Calculated properties

At the DFT (r2SCAN) level, Sc3RuPt2Ga3 [P-62m, no. 189] shows a reflectivity (450 nm) of 46 %, a reflectivity (550 nm) of 43 %, a reflectivity (633 nm) of 47 % and a reflectivity (650 nm) of 46 %.

At the DFT (r2SCAN) level, Ga7Sn [I4/mmm] shows a reflectivity (450 nm) of 92 %, a reflectivity (550 nm) of 91 %, a reflectivity (633 nm) of 91 % and a reflectivity (650 nm) of 91 %.

According to DFT (r2SCAN), ZrTiRu [Imma, no. 74] has a reflectivity (450 nm) of 57 %, a reflectivity (550 nm) of 57 %, a reflectivity (633 nm) of 58 % and a reflectivity (650 nm) of 58 %.

According to DFT (r2SCAN), Nb3PdC [Cmcm] has a reflectivity (450 nm) of 51 %, a reflectivity (550 nm) of 58 %, a reflectivity (633 nm) of 58 % and a reflectivity (650 nm) of 58 %.

According to DFT (r2SCAN), Mg2ZnIn2 [Amm2, no. 38] has a reflectivity (450 nm) of 85 %, a reflectivity (550 nm) of 85 %, a reflectivity (633 nm) of 82 % and a reflectivity (650 nm) of 81 %.

According to DFT (r2SCAN), ThRh2Ge2 [I4/mmm, no. 139] has a reflectivity (450 nm) of 46 %, a reflectivity (550 nm) of 44 %, a reflectivity (633 nm) of 51 % and a reflectivity (650 nm) of 51 %.

At the DFT (r2SCAN) level, HfZrGe [P-62m, no. 189] shows a reflectivity (450 nm) of 38 %, a reflectivity (550 nm) of 62 %, a reflectivity (633 nm) of 59 % and a reflectivity (650 nm) of 59 %.

According to r2SCAN+rVV10, 1T-CrSe2 has a reflectivity (450 nm) of 37 %, a reflectivity (550 nm) of 32 %, a reflectivity (633 nm) of 28 % and a reflectivity (650 nm) of 28 %.

At the DFT (r2SCAN) level, C40 TaSi2 [P6222, no. 180] shows a reflectivity (450 nm) of 54 %, a reflectivity (550 nm) of 51 %, a reflectivity (633 nm) of 46 % and a reflectivity (650 nm) of 46 %.

At the DFT (r2SCAN) level, ZrIn [P4/mmm] shows a reflectivity (450 nm) of 45 %, a reflectivity (550 nm) of 44 %, a reflectivity (633 nm) of 48 % and a reflectivity (650 nm) of 48 %.

According to DFT (r2SCAN), Y2MgSe3 [I4/mmm, no. 139] has a reflectivity (450 nm) of 14 %, a reflectivity (550 nm) of 41 %, a reflectivity (633 nm) of 42 % and a reflectivity (650 nm) of 42 %.

According to r2SCAN+rVV10, SrAuBi3 [Pmn21, no. 31] has a reflectivity (450 nm) of 51 %, a reflectivity (550 nm) of 56 %, a reflectivity (633 nm) of 54 % and a reflectivity (650 nm) of 54 %.